Relaxed structures from a DFT study of interstitial Ni at the P core of the perfect 60° dislocation in GaP (F-43m)

They can include metastable forms and reference structures, such as a clean host or a free molecule. Learned potentials proposed many of the starting structures, and made any amorphous part.

The defect in the dipole's cell (Ga288NiP288, charge -2), relaxed in r2SCAN:
577
Lattice="18.2202 -18.9769 -0.8794 21.7806 18.9769 0.4988 0 0 15.4207" pbc="T T T"
P 23.845 -0.396 -0.199
P 22.122 -3.557 0.009
Ga 17.618 -2.766 -0.004
Ga 24.339 -2.736 0.006
P 20.066 -6.72 0.148
Ga 22.284 -5.924 0.128
P 15.469 -3.608 0.075
P 19.855 -16.207 0.181
Ga 15.482 -15.428 0.228
Ga 22.143 -15.41 0.182
P 22.299 -13.036 0.213
Ga 17.856 -12.253 0.238
Ga 24.572 -12.271 0.234
P 17.902 -9.89 0.244
P 24.622 -9.874 0.214
Ga 20.117 -9.087 0.202
P 26.88 -6.637 0.189
Ga 15.632 -5.957 0.205
Ga 29.133 -5.726 0.246
P 29.163 -3.273 0.154
P 15.643 -13.066 0.294
Ga 26.877 -9.058 0.253
Ga 13.52 -9.132 0.355
P 13.47 -6.803 0.361
Ga 11.21 -2.898 0.425
Ga 31.621 -2.598 0.432
P 11.324 -9.904 0.479
P 10.796 -0.609 0.504
P 32.182 -0.27 0.548
Ga 9.108 -6.1 0.587
P 38.905 -0.421 0.616
Ga 34.506 0.416 0.597
P 6.888 -6.773 0.69
P 9.103 -3.804 0.695
Ga 4.989 -2.743 0.831
P 35.042 2.751 0.782
Ga 30.898 3.789 0.941
Ga 33.108 6.756 0.914
P 5.571 -0.432 1.013
Ga 7.967 0.296 1.028
Ga 1.177 0.423 0.998
P 30.887 6.094 1.02
P 8.51 2.642 1.101
Ga 28.67 9.886 1.128
P 28.727 3.045 1.188
Ga 10.923 3.341 1.244
P 10.886 5.792 1.219
Ga 26.489 6.837 1.244
P 13.134 9.097 1.235
P 26.455 9.159 1.243
P 24.334 5.956 1.334
Ga 13.131 6.675 1.29
P 19.878 9.081 1.335
Ga 15.392 9.885 1.303
Ga 22.095 9.884 1.315
P 22.149 12.247 1.333
P 15.454 12.274 1.297
Ga 17.725 13.04 1.342
Ga 24.363 13.071 1.3
P 15.637 2.736 1.429
Ga 24.467 3.601 1.398
P 17.701 5.92 1.37
Ga 19.92 6.714 1.372
P 17.922 15.405 1.392
P 24.539 15.427 1.367
Ga 20.204 16.214 1.406
P 22.314 2.757 1.483
Ga 17.851 3.55 1.459
P 13.934 -0.503 1.564
Ga 16.068 0.382 1.636
P 20.527 -0.417 1.701
P 27.151 -0.333 1.71
Ga 22.699 0.407 1.686
P 18.76 -3.57 1.944
Ga 20.949 -2.764 1.909
Ga 29.066 0.877 1.895
P 25.576 -3.501 1.979
Ga 14.359 -2.826 1.995
Ga 27.836 -2.636 2.019
P 16.531 -16.233 2.143
Ga 18.777 -15.406 2.112
Ga 21.188 -12.243 2.14
P 21.241 -9.871 2.132
Ga 23.482 -9.081 2.131
P 16.744 -6.743 2.133
P 23.448 -6.701 2.071
Ga 18.934 -5.931 2.068
Ga 25.686 -5.882 2.094
P 18.948 -13.041 2.158
Ga 14.586 -12.251 2.237
P 27.998 -9.905 2.201
Ga 16.803 -9.097 2.176
P 30.266 -6.602 2.204
P 14.61 -9.909 2.27
Ga 12.38 -6.057 2.313
Ga 32.557 -5.87 2.333
P 12.276 -3.745 2.308
Ga 10.222 -9.162 2.428
P 32.716 -3.485 2.365
Ga 35.06 -2.744 2.438
P 10.199 -6.853 2.484
P 35.558 -0.408 2.52
Ga 37.848 0.401 2.536
Ga 5.844 -5.969 2.644
Ga 31.356 0.67 2.58
P 5.931 -3.63 2.739
Ga 8.142 -2.972 2.673
Ga 34.08 3.629 2.735
P 34.165 5.962 2.823
P 2.232 -0.396 2.908
Ga 4.527 0.407 2.928
P 31.883 2.948 2.852
P 8.759 -0.705 3.026
P 5.02 2.752 2.982
Ga 7.371 3.477 3.021
P 7.469 5.877 3.048
Ga 29.801 6.822 2.979
P 29.771 9.136 3.032
Ga 27.66 3.768 3.149
P 27.6 6.083 3.149
Ga 9.751 6.641 3.123
Ga 12.009 9.943 3.14
P 12.176 2.618 3.21
P 14.305 5.892 3.24
P 16.521 9.079 3.238
P 23.186 9.093 3.24
Ga 25.378 9.918 3.186
P 25.411 12.26 3.216
Ga 12.618 0.247 3.337
P 25.576 2.807 3.335
Ga 14.415 3.5 3.313
P 21.041 5.924 3.308
Ga 16.546 6.699 3.282
Ga 23.235 6.736 3.265
Ga 18.762 9.869 3.26
P 18.828 12.238 3.266
Ga 21.068 13.042 3.267
P 21.269 15.405 3.32
Ga 23.514 16.245 3.305
P 19.01 2.752 3.414
Ga 21.201 3.561 3.398
P 17.221 -0.424 3.605
Ga 19.391 0.398 3.6
Ga 26.003 0.482 3.607
P 23.861 -0.406 3.653
P 15.48 -3.611 3.94
P 22.126 -3.558 3.865
Ga 17.629 -2.769 3.856
Ga 24.347 -2.748 3.87
P 19.856 -16.205 4.029
Ga 22.143 -15.41 4.029
P 20.067 -6.719 4.003
P 26.881 -6.639 4.046
Ga 22.286 -5.925 3.983
P 29.172 -3.285 4.022
Ga 15.49 -15.424 4.085
P 22.299 -13.035 4.065
Ga 17.858 -12.25 4.093
Ga 24.571 -12.271 4.086
P 17.903 -9.888 4.099
P 24.622 -9.874 4.068
Ga 20.118 -9.085 4.057
Ga 26.877 -9.06 4.109
Ga 15.636 -5.96 4.065
Ga 29.137 -5.74 4.105
P 10.665 -0.678 4.131
P 15.645 -13.064 4.15
Ga 13.523 -9.138 4.216
P 13.475 -6.81 4.224
Ga 11.193 -2.948 4.24
P 11.323 -9.904 4.334
Ga 31.637 -2.626 4.292
Ga 9.106 -6.139 4.443
P 38.914 -0.42 4.443
P 6.883 -6.791 4.547
P 32.263 -0.309 4.477
Ga 34.567 0.418 4.471
P 9.097 -3.849 4.559
P 35.051 2.757 4.647
Ga 4.985 -2.746 4.69
Ga 1.187 0.425 4.831
Ga 30.898 3.784 4.83
Ga 33.109 6.755 4.776
P 5.526 -0.425 4.877
Ga 7.868 0.309 4.92
P 30.888 6.089 4.885
P 8.491 2.639 4.963
Ga 28.667 9.868 4.985
P 28.737 3.008 5.066
Ga 10.913 3.327 5.096
P 10.881 5.782 5.072
Ga 13.127 6.667 5.143
Ga 26.508 6.79 5.105
P 13.132 9.091 5.088
P 26.461 9.123 5.095
P 15.454 12.268 5.144
P 17.695 5.915 5.225
P 24.341 5.943 5.189
Ga 19.914 6.712 5.226
P 19.873 9.079 5.19
Ga 15.39 9.879 5.153
Ga 22.09 9.885 5.17
P 22.147 12.248 5.188
Ga 17.724 13.037 5.192
Ga 24.359 13.077 5.152
P 17.926 15.404 5.236
P 24.535 15.432 5.221
P 15.624 2.729 5.282
P 22.329 2.753 5.339
Ga 17.842 3.543 5.313
Ga 24.489 3.589 5.27
Ga 20.209 16.215 5.252
P 13.865 -0.514 5.371
Ga 16.014 0.37 5.468
P 20.548 -0.417 5.56
P 27.174 -0.336 5.585
Ga 22.723 0.405 5.553
P 18.767 -3.572 5.802
P 25.581 -3.504 5.841
Ga 14.347 -2.815 5.843
Ga 20.956 -2.766 5.768
Ga 29.103 0.848 5.84
P 23.449 -6.7 5.927
Ga 18.938 -5.932 5.925
Ga 27.844 -2.642 5.89
P 16.543 -16.23 5.996
Ga 18.783 -15.402 5.964
P 18.951 -13.038 6.012
Ga 21.19 -12.24 5.993
P 21.242 -9.869 5.986
Ga 16.805 -9.099 6.034
Ga 23.482 -9.08 5.985
P 16.748 -6.745 5.991
Ga 25.688 -5.884 5.953
Ga 14.589 -12.256 6.096
P 14.614 -9.916 6.127
P 27.996 -9.909 6.056
P 30.266 -6.61 6.063
Ga 12.371 -6.045 6.162
Ga 32.561 -5.889 6.185
P 12.258 -3.724 6.151
P 32.733 -3.513 6.215
Ga 10.222 -9.172 6.288
P 10.199 -6.863 6.345
Ga 35.075 -2.754 6.289
P 35.629 -0.425 6.363
Ga 37.889 0.401 6.375
Ga 5.843 -5.969 6.496
Ga 8.145 -2.973 6.527
Ga 31.404 0.666 6.474
P 5.932 -3.629 6.593
Ga 34.082 3.628 6.604
P 31.886 2.949 6.735
P 34.167 5.961 6.684
P 2.206 -0.392 6.762
Ga 4.492 0.418 6.792
P 5.009 2.757 6.838
Ga 29.799 6.812 6.846
P 8.763 -0.706 6.867
Ga 7.36 3.484 6.881
P 7.464 5.881 6.903
P 29.77 9.128 6.89
P 27.611 6.037 7.017
Ga 9.749 6.637 6.978
Ga 12.008 9.936 6.996
Ga 25.374 9.922 7.023
P 12.171 2.613 7.064
Ga 27.7 3.707 7.088
P 14.302 5.891 7.095
Ga 16.543 6.698 7.137
Ga 23.233 6.731 7.116
P 16.518 9.079 7.093
P 23.184 9.09 7.09
Ga 18.759 9.869 7.115
P 18.824 12.239 7.12
P 25.409 12.262 7.062
Ga 21.063 13.044 7.121
Ga 12.619 0.241 7.186
P 25.589 2.788 7.203
Ga 14.409 3.499 7.168
Ga 21.199 3.558 7.248
P 21.038 5.921 7.158
P 21.261 15.407 7.174
Ga 23.505 16.246 7.159
P 19.005 2.75 7.263
P 17.196 -0.427 7.435
Ga 19.371 0.394 7.437
P 23.877 -0.407 7.518
Ga 26.036 0.461 7.51
P 22.127 -3.56 7.723
Ga 17.62 -2.769 7.705
Ga 24.348 -2.749 7.734
Ga 22.286 -5.927 7.841
P 15.47 -3.609 7.787
P 19.851 -16.203 7.885
Ga 15.5 -15.426 7.944
Ga 22.135 -15.401 7.885
P 22.297 -13.029 7.92
Ga 24.568 -12.263 7.941
P 24.621 -9.869 7.923
Ga 20.12 -9.087 7.914
P 20.068 -6.721 7.86
P 26.882 -6.639 7.905
Ga 15.633 -5.959 7.917
P 29.182 -3.283 7.883
P 15.651 -13.065 8.009
Ga 17.862 -12.252 7.95
P 17.905 -9.889 7.956
Ga 26.877 -9.06 7.966
Ga 29.139 -5.734 7.962
P 10.663 -0.666 7.987
Ga 13.52 -9.142 8.067
P 13.473 -6.813 8.066
Ga 11.185 -2.939 8.097
Ga 31.662 -2.646 8.138
P 11.322 -9.915 8.192
Ga 9.104 -6.137 8.298
P 32.394 -0.368 8.276
P 38.9 -0.419 8.306
Ga 34.647 0.403 8.309
P 6.881 -6.786 8.399
P 9.093 -3.846 8.417
Ga 4.973 -2.747 8.541
P 35.067 2.752 8.505
Ga 33.1 6.743 8.638
P 5.5 -0.424 8.726
Ga 1.158 0.429 8.684
Ga 30.86 3.757 8.718
P 30.881 6.07 8.748
Ga 7.845 0.304 8.751
P 8.481 2.636 8.816
Ga 28.664 9.874 8.836
Ga 10.903 3.325 8.946
P 10.878 5.78 8.928
Ga 26.49 6.823 8.931
P 13.131 9.09 8.946
P 26.452 9.147 8.933
P 28.74 2.907 9.016
P 24.336 5.94 9.037
Ga 13.125 6.666 8.999
P 19.873 9.079 9.044
Ga 15.389 9.878 9.012
Ga 22.09 9.884 9.022
P 22.143 12.248 9.041
P 15.452 12.266 9.005
Ga 17.721 13.035 9.049
Ga 24.357 13.071 9.004
P 15.623 2.73 9.136
Ga 24.486 3.58 9.127
P 17.695 5.915 9.079
Ga 19.915 6.711 9.079
P 17.923 15.401 9.096
P 24.527 15.428 9.073
Ga 20.203 16.215 9.108
P 13.871 -0.51 9.223
P 22.32 2.753 9.188
Ga 17.842 3.544 9.165
Ga 16.021 0.371 9.316
P 20.52 -0.421 9.398
Ga 22.691 0.402 9.391
P 27.203 -0.333 9.468
Ga 20.946 -2.768 9.62
P 18.757 -3.573 9.654
P 25.575 -3.51 9.699
Ga 14.35 -2.813 9.697
Ga 27.833 -2.621 9.738
Ga 18.784 -15.407 9.826
P 21.241 -9.873 9.844
Ga 23.48 -9.084 9.843
P 16.742 -6.742 9.846
P 23.445 -6.706 9.784
Ga 18.933 -5.933 9.78
Ga 25.681 -5.884 9.81
P 16.546 -16.234 9.858
P 18.952 -13.042 9.871
Ga 21.19 -12.244 9.853
P 27.997 -9.909 9.913
Ga 16.803 -9.097 9.889
P 30.265 -6.603 9.923
Ga 14.589 -12.251 9.951
P 14.611 -9.908 9.983
Ga 12.377 -6.058 10.008
Ga 32.56 -5.882 10.048
P 12.268 -3.743 9.988
Ga 10.222 -9.168 10.14
P 32.731 -3.507 10.084
Ga 35.073 -2.751 10.149
Ga 29.108 0.785 10.137
P 10.202 -6.862 10.196
P 35.629 -0.425 10.247
Ga 31.46 0.591 10.197
Ga 37.888 0.397 10.254
Ga 5.839 -5.973 10.35
P 5.918 -3.634 10.445
Ga 8.128 -2.979 10.381
Ga 34.077 3.624 10.46
P 34.172 5.959 10.54
P 2.168 -0.392 10.61
Ga 4.433 0.427 10.62
P 31.9 2.908 10.582
P 8.694 -0.697 10.715
P 4.999 2.759 10.689
Ga 7.353 3.494 10.732
Ga 29.785 6.83 10.691
P 29.77 9.142 10.741
P 7.46 5.889 10.755
Ga 9.749 6.635 10.837
P 12.173 2.632 10.921
Ga 27.654 3.826 10.863
P 27.573 6.13 10.854
P 23.182 9.09 10.943
Ga 12.007 9.942 10.854
Ga 25.374 9.917 10.88
P 25.405 12.258 10.917
Ga 12.663 0.288 11.043
P 25.59 2.781 11.047
Ga 14.418 3.507 11.026
P 14.304 5.895 10.951
P 21.039 5.921 11.012
Ga 16.547 6.7 10.993
Ga 23.235 6.732 10.965
P 16.519 9.081 10.95
Ga 18.76 9.869 10.97
P 18.822 12.239 10.978
Ga 21.061 13.043 10.976
P 21.253 15.406 11.031
Ga 23.495 16.242 11.012
P 19.004 2.751 11.117
Ga 21.197 3.557 11.099
P 17.197 -0.424 11.29
Ga 19.373 0.395 11.293
Ga 25.962 0.414 11.316
P 23.803 -0.414 11.358
P 15.467 -3.601 11.646
P 22.115 -3.566 11.575
Ga 17.619 -2.766 11.561
Ga 24.331 -2.747 11.579
P 19.854 -16.208 11.748
Ga 22.14 -15.411 11.748
P 20.063 -6.724 11.714
Ga 22.28 -5.93 11.695
P 29.178 -3.263 11.733
P 10.686 -0.725 11.677
Ga 15.494 -15.428 11.8
P 22.299 -13.037 11.78
Ga 17.859 -12.254 11.806
Ga 24.571 -12.269 11.802
P 17.902 -9.891 11.81
P 24.622 -9.873 11.781
Ga 20.117 -9.089 11.769
Ga 26.877 -9.056 11.821
P 26.883 -6.635 11.759
Ga 15.63 -5.953 11.773
Ga 29.136 -5.715 11.819
P 15.649 -13.067 11.862
Ga 13.52 -9.126 11.925
P 13.468 -6.795 11.931
Ga 11.183 -2.995 11.935
P 11.325 -9.897 12.048
Ga 31.663 -2.597 11.997
Ga 9.101 -6.143 12.15
P 38.905 -0.421 12.185
P 32.337 -0.313 12.168
Ga 34.594 0.399 12.181
P 6.878 -6.789 12.255
P 9.08 -3.857 12.266
Ga 4.959 -2.755 12.393
P 35.066 2.744 12.358
P 5.414 -0.422 12.542
Ga 30.873 3.798 12.53
Ga 33.107 6.763 12.485
Ga 7.702 0.326 12.572
Ga 1.175 0.423 12.566
P 30.887 6.104 12.588
Ga 29.064 0.839 12.723
P 8.463 2.633 12.656
Ga 28.662 9.874 12.691
P 28.685 3.128 12.796
Ga 10.903 3.307 12.816
P 10.88 5.772 12.786
Ga 26.483 6.833 12.803
P 13.131 9.092 12.801
P 26.448 9.153 12.802
Ga 24.478 3.586 12.948
P 17.698 5.917 12.935
P 24.332 5.945 12.892
Ga 13.126 6.668 12.856
Ga 19.918 6.712 12.934
P 19.875 9.079 12.899
Ga 15.39 9.882 12.869
Ga 22.092 9.883 12.877
P 22.141 12.246 12.896
P 15.452 12.27 12.865
Ga 17.722 13.039 12.908
Ga 24.354 13.068 12.86
P 24.516 15.423 12.927
P 15.628 2.734 12.994
P 22.316 2.755 13.044
Ga 17.846 3.545 13.021
P 17.92 15.405 12.959
Ga 20.203 16.215 12.972
P 13.855 -0.494 13.101
Ga 16.019 0.373 13.171
P 20.519 -0.42 13.263
P 27.134 -0.297 13.293
Ga 22.688 0.404 13.255
P 18.756 -3.572 13.51
P 25.574 -3.496 13.544
Ga 20.944 -2.767 13.474
P 23.447 -6.702 13.637
Ga 18.931 -5.933 13.634
Ga 14.34 -2.806 13.553
Ga 27.819 -2.578 13.571
P 16.541 -16.234 13.715
Ga 18.782 -15.407 13.683
P 18.95 -13.042 13.726
Ga 21.19 -12.244 13.708
P 21.241 -9.872 13.698
Ga 16.801 -9.1 13.742
Ga 23.481 -9.081 13.698
P 16.742 -6.745 13.699
Ga 25.682 -5.874 13.66
Ga 14.58 -12.258 13.801
P 14.609 -9.914 13.835
P 27.998 -9.907 13.766
P 30.266 -6.602 13.773
Ni 10.614 -0.564 13.822
Ga 12.37 -6.029 13.877
Ga 32.557 -5.871 13.905
P 12.249 -3.706 13.873
P 32.718 -3.493 13.944
Ga 10.222 -9.157 13.998
Ga 35.061 -2.748 14.011
Ga 31.144 0.651 14.026
P 10.199 -6.848 14.057
P 35.595 -0.418 14.116
Ga 37.866 0.398 14.121
Ga 5.835 -5.974 14.205
Ga 8.118 -2.962 14.223
P 5.914 -3.64 14.294
Ga 34.05 3.611 14.294
P 8.61 -0.678 14.439
P 31.86 2.903 14.406
P 34.16 5.95 14.386
P 2.21 -0.397 14.489
Ga 4.501 0.41 14.526
Ga 29.79 6.831 14.542
P 5.013 2.752 14.553
Ga 7.365 3.478 14.588
P 7.466 5.878 14.616
P 29.77 9.145 14.598
Ga 27.631 3.81 14.721
P 27.58 6.121 14.727
Ga 9.751 6.638 14.689
Ga 12.008 9.944 14.707
Ga 25.371 9.922 14.744
P 12.203 2.641 14.79
P 14.315 5.911 14.806
Ga 16.554 6.71 14.848
Ga 23.233 6.733 14.822
P 16.525 9.088 14.806
P 23.182 9.09 14.801
Ga 18.765 9.873 14.826
P 18.827 12.242 14.834
P 25.403 12.259 14.776
Ga 21.067 13.044 14.834
P 25.562 2.818 14.904
Ga 14.429 3.526 14.882
P 21.038 5.923 14.87
P 21.262 15.406 14.891
Ga 23.506 16.241 14.877
Ga 12.737 0.298 15.004
P 19.006 2.751 14.975
Ga 21.196 3.56 14.954
Ga 25.991 0.487 15.149
P 17.196 -0.423 15.151
Ga 19.371 0.394 15.152
